{"compound": "orthorhombic KHgCl₃", "space_group": "Pnma, no. 62", "system": "gap: G0W0", "method": "the Bethe-Salpeter equation (on r²SCAN's bands, from G0W0's gap)", "calculated E_opt (lowest bright exciton, QP gap from G0W0) [eV]": 4.16}
{"compound": "triclinic SiB₂C₄SOClF₂₇", "space_group": "P1, no. 1", "system": "gap: G0W0", "method": "the Bethe-Salpeter equation (on r²SCAN's bands, from G0W0's gap)", "calculated E_opt (lowest bright exciton, QP gap from G0W0) [eV]": 5.33}
{"compound": "cubic Ca₂Al₃O₆", "space_group": "I4̄3m, no. 217", "system": "gap: G0W0", "method": "the Bethe-Salpeter equation (on r²SCAN's bands, from G0W0's gap)", "calculated E_opt (lowest bright exciton, QP gap from G0W0) [eV]": 2.06}
{"compound": "rhombohedral InPF₆", "space_group": "R3̄, no. 148", "system": "gap: G0W0", "method": "the Bethe-Salpeter equation (on r²SCAN's bands, from G0W0's gap)", "calculated E_opt (lowest bright exciton, QP gap from G0W0) [eV]": 7.16}
{"compound": "orthorhombic SiO(SO₃)", "space_group": "Pna2₁, no. 33", "system": "gap: G0W0", "method": "the Bethe-Salpeter equation (on r²SCAN's bands, from G0W0's gap)", "calculated E_opt (lowest bright exciton, QP gap from G0W0) [eV]": 6.11}
{"compound": "tetragonal Y₂Ge₂O₇", "method": "the Bethe-Salpeter equation (on r²SCAN's bands, from G0W0's gap)", "calculated E_opt (lowest bright exciton, QP gap from G0W0) [eV]": 6.18}
{"compound": "triclinic (C₂H₆)(CH₄)(HCl)₂(PClF₂)", "space_group": "P1, no. 1", "system": "gap: G0W0", "method": "the Bethe-Salpeter equation (on r²SCAN's bands, from G0W0's gap)", "calculated E_opt (lowest bright exciton, QP gap from G0W0) [eV]": 6.72}
{"compound": "monoclinic SiO(SeO₃)", "space_group": "P2₁/c, no. 14", "method": "the Bethe-Salpeter equation (on r²SCAN's bands, from G0W0's gap)", "calculated E_opt (lowest bright exciton, QP gap from G0W0) [eV]": 4.89}
{"compound": "tetragonal BaNbO₂N", "space_group": "P4mm, no. 99", "system": "gap: G0W0", "method": "the Bethe-Salpeter equation (on r²SCAN's bands, from G0W0's gap)", "calculated E_opt (lowest bright exciton, QP gap from G0W0) [eV]": 3.46}
{"compound": "tetragonal HfTi₂O₆", "space_group": "I4₁/amd, no. 141", "system": "gap: G0W0", "method": "the Bethe-Salpeter equation (on r²SCAN's bands, from G0W0's gap)", "calculated E_opt (lowest bright exciton, QP gap from G0W0) [eV]": 3.77}
{"compound": "monoclinic NaDy₂NbO₆", "space_group": "P2₁/c, no. 14", "system": "gap: G0W0", "method": "the Bethe-Salpeter equation (on r²SCAN's bands, from G0W0's gap)", "remark": "4f levels left out", "calculated E_opt (lowest bright exciton, QP gap from G0W0) [eV]": 4.80}
{"compound": "triclinic K₁₁In(PO₄)₄", "space_group": "P1, no. 1", "method": "the Bethe-Salpeter equation (on r²SCAN's bands, from G0W0's gap)", "calculated E_opt (lowest bright exciton, QP gap from G0W0) [eV]": 5.12}
{"compound": "NH4Al6(C3H6ON5)F20·H2O", "space_group": "P1", "system": "gap: G0W0", "method": "the Bethe-Salpeter equation (on r²SCAN's bands, from G0W0's gap)", "calculated E_opt (lowest bright exciton, QP gap from G0W0) [eV]": 5.85}
{"compound": "monoclinic AlH₂SICl₂", "space_group": "P2₁, no. 4", "system": "gap: G0W0", "method": "the Bethe-Salpeter equation (on r²SCAN's bands, from G0W0's gap)", "calculated E_opt (lowest bright exciton, QP gap from G0W0) [eV]": 5.97}
{"compound": "tetragonal Sr₃In₂O₆", "space_group": "I4/mmm, no. 139", "system": "gap: G0W0", "method": "the Bethe-Salpeter equation (on r²SCAN's bands, from G0W0's gap)", "calculated E_opt (lowest bright exciton, QP gap from G0W0) [eV]": 3.35}